DFT results

With rev-vdW-DF2, we obtain for NbCp adsorbed on Si-terminated NbSi2(10-12) precovered with 15.6 Si per nm² (A = 1.53 nm²) (remark: the layer is metastable) a minimum adsorbate–surface Nb–Si distance of 2.64 Å, a length of the longest Nb-C bond within the adsorbed species of 2.46 Å and a maximum C-C bond length within the adsorbate of 1.43 Å.